DFT results

* clean Mo(110) vs. amorphous SiO$_{2}$ with 4.1 OH/nm², initial uptake of trimethylgallium after the inhibitor aniline (100 Pa; a full layer wherever it stays), precursor partial pressure 10 Pa: transition-state theory on optB88-vdW//r2SCAN+rVV10 (no better than guessing on published processes) (remark: r2SCAN+rVV10 missed its lab check on sticking probabilities; first steps on ideal surfaces, not a film's selectivity; one patch of a glass that a learned potential made; the slab has a lower form; this approach missed its lab check on selectivity) log10 of the Mo(110)/SiO$_{2}$ uptake rate ratio at 150 °C -15.1, log10 of the Mo(110)/SiO$_{2}$ uptake rate ratio at 250 °C -12.6, log10 of the Mo(110)/SiO$_{2}$ uptake rate ratio at 350 °C -10.6